Crystal & System & Functional & Remark & Result \\
\hline
amorphous InGaZnO₄ capped with amorphous Al₂O₃ & Al atom (bonded to 6 O at 1.88 to 2.20 Å; 0.6 Å into the amorphous Al2O3 from the interface) in a stack & PBEsol ΔSCF on HSE06 geometries & atoms' shifts narrowly missed their lab check; one small model of the interface; the frozen core made Al's shifts 12% off in test molecules & ΔEB(Al 2p) referenced to the average line position inside the a-Al₂O₃ layer 0.40 eV; Al 2p XPS shift (initial-state part, referenced to the average peak position inside the amorphous Al₂O₃ film) 0.62 eV; electronic relaxation contribution to the Al 2p BE shift from the average over interior aluminum atoms of the amorphous Al₂O₃ -0.22 eV \\
added Cu atom in a-Ga₂O₃ & average of the lowest-energy sites of the cells & r2SCAN+rVV10 on r2SCAN geometries & not checked against measurements; a learned potential made the glass & double donor level (2+/+) above Ev 1.75 eV \\
gaseous MoCp2Me & name: bis(cyclopentadienyl)(methyl)molybdenum & ωB97M-V//ωB97X-D3(BJ) & - & negative-ion energy change on relaxing from the neutral's geometry -0.13 eV \\
neutral Ne atom interacting with a neutral K atom in vacuum & lowest-energy electronic solution found, interaction potential in units of the bare nucleus–nucleus Coulomb energy & scalar-relativistic r2SCAN & not checked against measurements & interatomic screening function at 0.9 Å separation 0.0230; interatomic screening function at 1 Å separation 0.0179; interatomic screening function at 1.1 Å separation 0.0141; interatomic screening function at 1.2 Å separation 0.0110; interatomic screening function at 1.3 Å separation 0.00841; interatomic screening function at 1.4 Å separation 0.00623 \\